{"formula": "TiHfCN", "sg": "P4/mmm", "xc": "r²SCAN", "energy of formation [eV per atom]": -1.58}
{"formula": "AuSn₄Sb", "sg": "C2/c", "xc": "r²SCAN", "remark": "doubtful: it includes the strain energy of another functional's geometry", "energy of formation [eV per atom]": 0.07}
{"formula": "LuScMn₄C₄", "sg": "F222", "xc": "HSE06", "energy of formation [eV per atom]": 0.38}
{"formula": "Ba₂SrCaO₄", "sg": "P4/mmm", "xc": "GGA-PBEsol", "remark": "doubtful: two programs disagree under PBEsol", "energy of formation [eV per atom]": -2.68}
{"formula": "Cs₂ScAgF₆", "sg": "Fm-3m", "xc": "SevenNet-l3i5 (machine-learned potential)", "energy of formation [eV per atom]": -3.01}
{"formula": "beta-thorium disilicide", "experiment": "formation enthalpy -174.1 kJ/mol (hexagonal, 298 K)", "xc": "r2SCAN+SOC", "energy of formation [eV per atom]": -0.63}
{"formula": "Sr₆SnGeO₂", "sg": "Imm2", "xc": "GGA-PBEsol", "energy of formation [eV per atom]": -1.51}
{"formula": "Li₃Au₈", "sg": "C2/m", "xc": "vdW-DF-cx", "remark": "doubtful: it includes the strain energy of another functional's geometry", "energy of formation [eV per atom]": -0.30}
{"formula": "In₂TeMoO₈", "sg": "Cmmm", "xc": "HSE06", "remark": "doubtful: it includes the strain energy of another functional's geometry", "energy of formation [eV per atom]": -1.47}
{"formula": "HgTlInPbBr4", "sg": "Cm", "xc": "MS0", "energy of formation [eV per atom]": -0.75}
{"formula": "Pt2B", "sg": "Fddd", "xc": "HSE06", "remark": "doubtful: it includes the strain energy of another functional's geometry", "energy of formation [eV per atom]": -0.33}
{"formula": "BaSrGe2", "sg": "Pmc21", "xc": "r²SCAN", "energy of formation [eV per atom]": -0.69}
{"formula": "BaCaMnCoO5", "sg": "I4/mmm", "xc": "r²SCAN", "energy of formation [eV per atom]": -2.38}
{"formula": "SrMg2PtSi", "sg": "I4mm", "xc": "GGA-PBEsol", "energy of formation [eV per atom]": -0.59}
{"formula": "Sr₂SiGeH₁₂", "sg": "R-3m", "xc": "r²SCAN", "energy of formation [eV per atom]": -0.18}
{"formula": "Li₈O₂BrCl₃", "sg": "Amm2", "xc": "HSE06", "energy of formation [eV per atom]": -1.88}
{"formula": "BaAuAgGe₂", "sg": "I-4m2", "xc": "GGA-PBEsol", "energy of formation [eV per atom]": -0.47}
{"formula": "Sc3SbSe2", "sg": "C2/c", "xc": "r2SCAN+SOC", "remark": "doubtful: it includes the strain energy of another functional's geometry", "energy of formation [eV per atom]": -1.58}
{"formula": "Rh₄CoAl₅", "sg": "P4/mmm", "xc": "GGA-PBEsol", "energy of formation [eV per atom]": -0.99}
{"formula": "ZrW2MoS8", "sg": "Pmm2", "xc": "LDA", "remark": "doubtful: it includes the strain energy of another functional's geometry", "energy of formation [eV per atom]": -1.08}
{"formula": "PdAg₄Sn", "sg": "C2/m", "xc": "SevenNet-0 (machine-learned potential)", "energy of formation [eV per atom]": -0.11}
{"formula": "Y₄RuCu₂Zn", "sg": "R-3m", "xc": "r2SCAN+D3(BJ)", "remark": "doubtful: it includes the strain energy of another functional's geometry", "energy of formation [eV per atom]": -0.32}
{"formula": "Fe2CoNi", "sg": "R3m", "xc": "MACE-MPA-0 (machine-learned potential)", "energy of formation [eV per atom]": 0.05}
{"formula": "BaPdGe", "sg": "P213", "xc": "PET-OMat-S (machine-learned potential)", "energy of formation [eV per atom]": -0.71}